DFT results

sodium bismuth tantalum oxide (NaBi2TaO6) in R3, no. 146, R3 chemical order, 46% hetero-pairs by hybrid DFT (HSE06) -> computed VBM–CBM gap 3.75 eV
Zr2CdAl in P4/mmm, on the lattice of Zr2ZnAl by SOGGA -> density of electronic states g(E) within roughly 0.2 eV on either side of the Fermi level 0.801 states/eV per atom, average electron speed at the Fermi level 3.535 10⁵ m/s
cesium magnesium mercury arsenide (CsMg2Hg2As3) in Pmmm, no. 47 by DFT (r2SCAN) -> E_form -0.47 eV per atom
Ti-Al-Ir compound Ti2Al3Ir3 in R-3m, no. 166 by hybrid DFT (HSE06) -> incompressibility 195 GPa
F1 H1 Na2 in P4/mmm, no. 123 by hybrid DFT (HSE06) -> atomic volume 13.0 Å^3/atom
C1 Ge10 Si1 Sn4 in P1, no. 1, (001) biaxial strain, ε = -2.25% by hybrid DFT (HSE06) -> computed VBM–CBM gap 0.17 eV
Al1 As4 Ga5 P2 in Pmm2, no. 25 by PET-MAD-S 1.6 (machine-learned potential) -> E_form -0.49 eV per atom
Ba1 Ca1 O12 Sr2 Ti2 Zr2 in R3m, no. 160 by DFT (r2SCAN) -> atomic volume 13.3 Å^3/atom
Ag2 S1 Se2 Sn1 in Cmc21, no. 36 by DFT (r2SCAN) -> atomic volume 26.6 Å^3/atom
lead zinc telluride (Pb3Zn2Te5) in R-3m, no. 166 by WC -> density of electronic states g(E) within roughly 0.2 eV on either side of the Fermi level 0.100 states/eV per atom
Cd4 Hg1 Se1 Te4 in Cm, no. 8, external pressure of 4.5 GPa by B1WC -> computed VBM–CBM gap 1.19 eV
Sc4 Se1 Te3 in Pm-3m, no. 221, Imma chemical order, 50% hetero-pairs by PET-MAD-S 1.6 (machine-learned potential) -> E_form -1.39 eV per atom
CaF2 in Fm-3m by hybrid DFT (HSE06) -> unit cell dimension a 5.468 Å, volumetric mass density 3.172 g cm⁻³, average nearest-neighbor distance ⟨d_NN⟩ 2.368 Å, d_min(Ca–first shell) 2.368 Å, largest Ca–ligand distance in the first coordination shell 2.368 Å; vs experimental value: a = 5.45 Å, density = 3.2 g/cm³ (fluorite)
LaNiGeN in P4/nmm by DFT (r2SCAN) -> atomic volume 16.0 Å^3/atom
PbZr5C3Ge3 in P3m1 by DFT (r2SCAN) -> volumetric mass density 6.109 g cm⁻³, average nearest-neighbor distance ⟨d_NN⟩ 2.362 Å, unit cell dimension a 3.509 Å, lattice parameter c 23.37 Å, mean distance between the Zr site and its first-shell neighbors 2.150 Å
Al1 Ga1 H2 Sn2 Sr2 in P3m1, no. 156 by MACE-MPA-0 (machine-learned potential) -> G_Hill 26.96 GPa, Hill-averaged Young's modulus 66.75 GPa, C11 95.69 GPa, C12 32.64 GPa, C13 24.34 GPa, C33 50.27 GPa
Br4 C4 S3 in P-1, no. 2, (010) biaxial strain, ε = +1.5% by HSE06+D3 -> largest Br–ligand distance in the first coordination shell 2.206 Å
potassium indium bromide (KInBr3) in R3, no. 146 by PET-MAD-S 1.6+D3(BJ) (machine-learned potential) -> incompressibility 18 GPa
calcium cobalt germanide (CaCoGe) in P4/nmm, no. 129 by HSE12s -> atomic volume 18.9 Å^3/atom
KTlCdSnS4 in I222 by DFT (r2SCAN) -> E_form -0.81 eV per atom
Al4 Ca1 Pd2 Si2 Sr1 in C2, no. 5, (100) biaxial strain, ε = -1.2% by DFT (r2SCAN) -> unit cell dimension a 5.977 Å, unit-cell parameter b 10.87 Å, lattice parameter c 5.806 Å, volumetric mass density 4.450 g cm⁻³, average nearest-neighbor distance ⟨d_NN⟩ 2.628 Å, d_min(Ca–first shell) 3.135 Å
C6 Si3 Ti2 V1 in P3m1, no. 156, +2% strain applied along the [11-20] axis by DFT (r2SCAN) -> atomic volume 11.6 Å^3/atom
S1 Se1 Sn2, ultrathin sheet, +1.5% equibiaxial in-plane strain by WC -> VBM depth below vacuum 4.51 eV
NbCrMo2C2N2 in P-3m1, +3% uniaxial strain along [11-20] by PET-OMat-S (machine-learned potential) -> strain-induced change in total energy 12.18 meV atom⁻¹, axial stress under uniaxial loading (tensile positive) 12.72 GPa